Simulation summary

Q: What does PBE give for AlB2-type B₂Sc (pressurized to 6 GPa)?
A: The density of states within about 0.2 eV of the Fermi level is 0.302 states/eV per atom and the mean Fermi velocity is 6.048 10⁵ m/s.